At the DFT (PBEsol) level, FePt2Ni in P4/mmm, tetragonal shows a lowest optical phonon at the zone centre (negative if imaginary) of 103.5 cm⁻¹.

According to PET-OMAD-S (machine-learned potential), LiMgPtSn in F-43m, cubic has a formation energy of -0.68 eV per atom.

According to vdW-DF, scheelite-type BaMoO4 in I41/a (+1.5% biaxial strain in the (001) plane, other dimensions held) has a computed smallest direct gap of 3.755 eV. Measurements on unstrained BaMoO4 (scheelite, I41/a) find an optical gap of 4.3 eV (powder, solid-state synthesis at 900 C, crystallite size 154 nm, UV-Vis absorption).

At the HSE06 hybrid DFT level, PbB2HfSe6 in R-3, rhombohedral shows a lowest optical phonon at the zone centre (negative if imaginary) of 22.44 cm⁻¹.

According to SevenNet-0 (machine-learned potential), Ti2GeN in R-3m, rhombohedral has an elastic constant C44 of 46.04 GPa, a Poisson's ratio (Hill average) of 0.359, a longitudinal speed of sound in a polycrystal of 6.241 km/s, a transverse speed of sound in a polycrystal of 2.925 km/s and an elastic Debye temperature of 415.5 K.

At the HSE06 hybrid DFT level, Sc4Sb3S in Cmmm, orthorhombic (in the Sc4As3S lattice) shows a lowest optical phonon at the zone centre (negative if imaginary) of 79.34 cm⁻¹.

At the HSE06 hybrid DFT level, ordered LiIn0.5Al0.5Se0.5S1.5 in P1, triclinic (-1.6% (001) biaxial strain) shows a computed band gap of 3.77 eV.

At the SG4 level, Ga4NAs3 in Cm, monoclinic shows a density of states within about 0.4 eV of the Fermi level of 0.080 states/eV per atom.